First-principles data

* Hf2ZrTiS8, isolated sheet: DFT (PBE) ionization potential (IP) 6.08 eV
* GeSiCSn (space group P3m1), (11-20) surface, 7.4 Å film: DFT (PBEsol) ionization potential (IP) 4.60 eV
* AlIn5TeSe3S2, isolated sheet: DFT (PBEsol) (remark: doubtful) ionization potential (IP) 5.75 eV
* GaAlPSb(11-20) surface (space group #156), d_slab = 4.1 Å: PBEsol+D3(BJ) ionization potential (IP) 5.49 eV
* ordered InTe0.5Se0.5 (space group #12), isolated sheet, 2L: HSE06@PBE ionization potential (IP) 5.41 eV
* t-hafnium dioxide(100) surface, d_slab = 5.3 Å: rSCAN ionization potential (IP) 4.99 eV
* Ga3AlP3As (space group R3m), (11-20) surface, 7.8 Å film: DFT (PBEsol) ionization potential (IP) 5.36 eV
* GaN, (110) film, about 10 Å thick: DFT (PBEsol) ionization potential (IP) 5.84 eV
* chalcopyrite AGS(110) surface, d_slab = 14.0 Å: DFT (r2SCAN) ionization potential (IP) 6.22 eV
* Ga4TeSe3 (space group P2/m), sheet, 2 layers: HSEsol ionization potential (IP) 5.91 eV
* Tl2CdSnTe4(100) surface (space group #121), d_slab = 4.3 Å: DFT (PBE) ionization potential (IP) 5.16 eV
* WSSe (space group #164), isolated sheet, 2L: r2SCAN+rVV10 (remark: doubtful) ionization potential (IP) 4.54 eV
* palladium ditelluride(001) surface (space group #205), d_slab = 6.8 Å: DFT (PBEsol) ionization potential (IP) 4.94 eV
* Ga2AlP3(100) surface (space group #44), d_slab = 3.9 Å: DFT (PBEsol) ionization potential (IP) 5.73 eV
* indium(II) selenide (space group #160), isolated sheet, 3L: PBE+D3(BJ) ionization potential (IP) 5.48 eV
* boron antimonide, isolated sheet: hybrid DFT (HSE06) ionization potential (IP) 4.72 eV